At the r2SCAN level, a (0001) slab of SrZrTeO6 (P312, no. 149) shows an ionization potential of 5.22 eV.
According to Boltzmann equation in PET-OMat, on a structure that the potential relaxed and DFT didn't, Mg7CrS8 (I4/mmm) (temperature: 300) (remark: without scattering by spins) has an average lattice thermal conductivity at 300 K from the Boltzmann transport equation with a machine-learned potential of 6.53 W/mK, a κL along the highest-κL direction (BTE, MLIP, 300 K) of 6.59 W/mK, a lattice thermal conductivity along the least conductive direction at 300 K (BTE, machine-learned potential) of 6.51 W/mK, a lattice thermal conductivity anisotropy ratio κ_max/κ_min at 300 K (BTE, machine-learned potential) of 1.01, a MLIP-BTE average κ_lat at 300 K with no isotope scattering of 6.62 W/mK and a phonon thermal conductivity along a at 300 K from the BTE with MLIP force constants of 6.51 W/mK.
At the HSE06 level, LuGaO3 (P63cm) shows a theoretical band gap Eg of 4.62 eV.
At the HSE06 level, Tl8CaO5 (R-3m, no. 166) (carriers: both) shows a smallest principal electron effective mass (HSE06) of 0.38 m_e, an electron density-of-states effective mass (HSE06) of 1.49 m_e, an assured m*_DOS,e (HSE06) of 1.49 m_e, a HSE06 conduction-band complexity factor of 4.3, an assured Nv*K* for electrons (HSE06) of 4.3 and a minimum same-k energy spacing from the lowest conduction band to the next near the conduction band minimum in HSE06 of 0.15 eV.
At the derived from AMSET without the carriers' screening of phonons (r²SCAN's bands fitted to HSE06's, with spin-orbit coupling), and from the phonons' Boltzmann equation (r²SCAN) level, CuTaWSe4 (Pmn21) (temperature: 300) shows a maximum p-type thermoelectric figure of merit at 600 K (κL scaled from 300 K) of 0.36.
At the HSE06 level, Mg2NbS2F3 (P-6m2) shows a theoretical smallest valence-to-conduction band separation at the same k-point of 1.75 eV.
At the r²SCAN+rVV10 level, ZrTl3 (I4/mmm, no. 139) shows a magnetic moment per atom of 0.00 μB per atom.
At the r2SCAN level, a (001) slab of TlBaLaSc2Se2S4 (P-1, no. 2) shows an E_surf of 0.50 J/m^2.
At the PBEsol level, the (111) surface of PaAu2Sn (Fm-3m) shows a work function of 4.64 eV.
According to HSE06, Sc3SbSe6 (C2/m, no. 12) has an atomic volume of 25.8 Å^3/atom.
According to AMSET without the carriers' screening of phonons (r²SCAN's bands fitted to HSE06's, with spin-orbit coupling), SnGeTe2 (R3m, no. 160) (temperature: 600, bands: hse06, carriers: holes, doping: 19) has a polar optical phonon scattering rate of holes in the pure crystal at 600 K of 44.7 per ps and a p-type Seebeck coefficient S (10¹⁹ cm⁻³, 600 K, AMSET) of 295 uV/K.
According to HSE06, NbCoSn (F-43m, no. 216) has a theoretical smallest valence-to-conduction band separation at the same k-point of 1.68 eV and a theoretical Eg (with SOC) of 1.41 eV.